Q: What does r2SCAN give for Li4Ca4Si2S5 (space group R-3m)?
A: The shear modulus is 38 GPa and the Young's modulus is 92 GPa.

Q: What does r2SCAN, with the LDA for the positron give for cubic Cu₃Ru₄O₁₂ (space group Im-3, No. 204)?
A: The positron lifetime in the perfect crystal is 189 ps.

Q: What does r2SCAN+U give for Mg8Co3Mn3O16 (space group C2/m)?
A: The net magnetic moment is 0.27 μB per atom.

Q: What does r2SCAN give for Ni3Ir (space group Pm-3m)?
A: The density is 13.13 g/cm³, the energy above competing phases is 51 meV/atom, the cohesive energy is 5.23 eV/atom and the states at Fermi level is 1.36 per eV per atom.

Q: What does HSE06+D3 give for hexagonal BeSe (space group P6₃mc, No. 186)?
A: The net magnetic moment is 0.00 μB per atom.

Task: estimate the r2SCAN+rVV10 result for Na3VSe4 (space group I-42d).
Answer: density 3.66 g/cm³, energy above competing phases -23 meV/atom and cohesive energy 3.48 eV/atom

Task: estimate the r2SCAN result for a (01-12) slab of rhombohedral Sc₇O₃N₄ (space group R3m, No. 160).
Answer: surface energy 1.06 J/m²

Q: What does r2SCAN give for rhombohedral K₂Sb₄O₁₁ (space group R-3c, No. 167)?
A: The shear modulus is 68 GPa and the Young's modulus is 179 GPa.

Task: estimate the HSE06, as a correction to r2SCAN+rVV10 result for the (10-11) surface of DyAg3Te3 (space group R-3) (remark: a learned potential puts a cut that couldn't be used 0.06 J/m² lower; 4f levels left out).
Answer: ionisation energy by HSE06 5.22 eV and electron affinity by HSE06 3.48 eV

Q: What does r2SCAN give for a neutral missing O atom in monoclinic La₂RuVO₆ (space group P2₁/c, No. 14)?
A: The change of the net moment by a vacancy is 0.00 μB.

Q: What does the study of doping limits (r2SCAN, against HSE06's band edges) give for La2GaIrO6 (space group P21/c)?
A: The p-type doping limit above the valence-band top is -1.44 eV and the n-type doping limit below the conduction-band bottom is 2.07 eV.

Q: What does r2SCAN+U+rVV10 give for the (012) surface of La3CuO6 (space group P2/m)?
A: The surface energy is 1.18 J/m².

Task: estimate the HSE06 result for Ac4TeSeS4 (space group P-3m1).
Answer: theoretical least direct gap 3.54 eV and theoretical band gap with spin-orbit coupling 3.06 eV

Task: estimate the r2SCAN result for a (111) slab of orthorhombic LiMgMnIn₁₂Al₂As₁₆ (space group Fmm2, No. 42) (remark: on the MgIn2AlAs4 side of (111), O next to Al, H to As).
Answer: barrier to splitting adsorbed H2O in r2SCAN 0.60 eV, transition-state energy for splitting H2O in r2SCAN -0.55 eV and energy of H2O's fragments side by side in r2SCAN -1.28 eV

Task: estimate the r2SCAN+rVV10 result for orthorhombic KBa₄Sb₃ (space group Pnma, No. 62).
Answer: formation energy -1.17 eV per atom

Task: estimate the r2SCAN result for KTi4O6 (space group P21/m).
Answer: largest atomic moment 0.46 μB, magnetisation 0.00 T and size of the spin polarisation at Fermi level 0.00 %

Q: What does r2SCAN give for a (001) slab of monoclinic NaCaPr₆Ni₁₆In₁₆ (space group C2/m, No. 12) (remark: on the NaCa side of (001), C next to Ca, In and Ni, O to Ca, In and Na)?
A: The barrier to splitting gaseous CO in r2SCAN is 0.07 eV, the barrier to splitting adsorbed CO in r2SCAN is 1.56 eV and the transition-state energy for splitting CO in r2SCAN is 0.07 eV.

Q: What does r2SCAN give for hexagonal NaHfS₂ (space group P6₃/mmc, No. 194)?
A: The volume is 19.6 Å³ per atom.

Task: estimate the r2SCAN result for SiO2 (space group Ia-3d).
Answer: density 2.30 g/cm³, energy above competing phases 14 meV/atom and cohesive energy 6.46 eV/atom
In experiments on SiO2 (hexagonal), the density is 2650 kg/m³ (298 K). In experiments on SiO2 (phase not stated), the cohesive energy is 433 kcal/mol, or 6.26 eV per atom.

Task: estimate the r2SCAN result for In2VO4(PO4) (space group Amm2).
Answer: shear modulus 49 GPa and Young's modulus 125 GPa

Task: estimate the r2SCAN result for monoclinic Al₂TiO₅ (space group C2/c, No. 15).
Answer: formation energy -3.28 eV per atom
Measurements on Al2TiO5 (rhomb, Cmcm) find a formation enthalpy of -2607.1 kJ/mol, or -3.3776 eV/atom (298 K).

Q: What does HSE06 give for K12(AsO5)(AsO4)3 (space group P1)?
A: The theoretical band gap is 4.99 eV.

Q: What does PBEsol give for rhombohedral Li₃In₃Rh₄F₂₄ (space group R-3, No. 148)?
A: The net magnetic moment is 0.00 μB per atom.

Task: estimate the r2SCAN result for cubic KTa(BO₃)₂ (space group Pa-3, No. 205).
Answer: density 4.78 g/cm³, energy above competing phases 64 meV/atom and cohesive energy 6.54 eV/atom